DFT results

vdW-DF-cx gives ZrTe3 in P21/m a net magnetic moment μ of 0.00 μB per atom.

DFT-r2SCAN predicts that Ga4PtSm in Cmcm (remark: 4f moments left out) has a net magnetic moment μ of 0.00 μB per atom.

r2SCAN+rVV10 predicts that InNaTe2 in I4/mcm has a net magnetic moment μ of 0.00 μB per atom.

DFT-r2SCAN predicts that PbPd5Sb in P4/mmm has a net magnetic moment μ of 0.00 μB per atom.

DFT-HSE06 predicts that Ga2Ca2O5 in Ima2 has a net magnetic moment μ of 0.00 μB per atom.

r2SCAN+rVV10 predicts that MgAg2SiSe4 in I-4 has a net magnetic moment μ of 0.00 μB per atom.

DFT-r2SCAN predicts that GaZn2CuS4 in I-42m has a net magnetic moment μ of 0.00 μB per atom.

r2SCAN+rVV10 gives Hg2Ni2OF6 in Fd-3m a net magnetic moment μ of 0.00 μB per atom.

r2SCAN+rVV10 gives Ge3Te2Se in P-3m1 a net magnetic moment μ of 0.00 μB per atom.

DFT-r2SCAN gives Cu2CaSi in Pnma a net magnetic moment μ of 0.00 μB per atom.

r2SCAN+rVV10 gives RhAs in Pnma a net magnetic moment μ of 0.00 μB per atom.

HSE06+D3 predicts that Au2SnSe2S in Cmc21 has a net magnetic moment μ of 0.00 μB per atom.

DFT-HSE06 predicts that Nb4In3Bi8AsO28 in P2/m has a net magnetic moment μ of 0.00 μB per atom.

DFT-r2SCAN predicts that RhCr7N16 in P-6m2 has a net magnetic moment μ of 0.08 μB per atom.

DFT-r2SCAN gives Al5Pd3Pr2 in Ibam (remark: 4f moments left out) a net magnetic moment μ of 0.00 μB per atom.

DFT-r2SCAN predicts that Cu4CdZnGe2S8 in P-42m has a net magnetic moment μ of 0.00 μB per atom.